Within PBEsol, AlInB2PAs3 (Cm) (remark: doubtful: the cell and its end members may not have kept one structure) is found to have a mixing enthalpy with respect to Cm In<sub>2</sub>B<sub>2</sub>PAs<sub>3</sub> and Cm Al<sub>2</sub>B<sub>2</sub>PAs<sub>3</sub> of -5.607 meV atom⁻¹.